Computed values

Crystal & Space group & Theory & Result \\
\hline
AgF$_{12}$K$_{6}$ & R$\bar{3}$ & DFT (r2SCAN) & F–F nearest-neighbor distance 1.97 Å; closest Ag–F contact distance 2.09 Å; closest K–F contact distance 2.60 Å \\
CsNpSe$_{3}$Tl & P2$_{1}$/m & r2SCAN+rVV10 & closest Np–Se contact distance 2.71 Å; closest Tl–Se contact distance 3.00 Å; closest Cs–Se contact distance 3.49 Å \\
IrNbOs$_{2}$ & P4/mmm & DFT (r2SCAN) & closest Nb–Ir contact distance 2.76 Å; Os–Os nearest-neighbor distance 2.76 Å \\
ordered Cs$_{1.5}$Li$_{0.5}$MgCl$_{4}$ & P$\bar{3}$m1 & r2SCAN+rVV10 & closest Mg–Cl contact distance 2.28 Å; closest Li–Cl contact distance 2.60 Å; closest Cs–Cl contact distance 3.29 Å \\